Calculated properties

C10H24CdCl2N4S2 [P-1] by r2SCAN+rVV10 => Pugh's ratio B/G 2.82, longitudinal sound velocity 3.71 km s⁻¹, sound velocity v_T (shear mode) 1.82 km s⁻¹, v_m 2.05 km s⁻¹, Debye characteristic temperature 281 K, amorphous limit of the lattice thermal conductivity 0.87 W/(m K)
VCrB3 [Cmcm] by r²SCAN (remark: metallic, and in good metals electrons carry most of the heat) => Pugh's ratio B/G 1.08, longitudinal sound velocity 10.2 km s⁻¹, sound velocity v_T (shear mode) 6.56 km s⁻¹, v_m 7.20 km s⁻¹, Debye characteristic temperature 1071 K, amorphous limit of the lattice thermal conductivity 3.2 W/(m K)
CuCoF₅ [C2/c, no. 15] by r2SCAN+U => Pugh's ratio B/G 1.37, longitudinal sound velocity 4.16 km s⁻¹, sound velocity v_T (shear mode) 2.53 km s⁻¹, v_m 2.80 km s⁻¹, Debye characteristic temperature 359 K, amorphous limit of the lattice thermal conductivity 0.95 W/(m K)
half-Heusler NbCoSb by r²SCAN (remark: metallic, and in good metals electrons carry most of the heat) => Pugh's ratio B/G 2.90, longitudinal sound velocity 5.33 km s⁻¹, sound velocity v_T (shear mode) 2.59 km s⁻¹, v_m 2.91 km s⁻¹, Debye characteristic temperature 334 K, amorphous limit of the lattice thermal conductivity 0.87 W/(m K)